SiO<sub>2</sub> [P6<sub>3</sub>22] / r2SCAN+D4 / lowest optical phonon at the zone centre (negative if imaginary): -30.38 cm⁻¹ / long-wavelength refractive index (mean over directions): 1.448 / birefringence (extraordinary less ordinary index): 0.004; vs measured: SiO2 (quartz, P3121): refractive index 1.553 (at 589.3 nm, 293 K), size of the birefringence 0.009 (approximate value)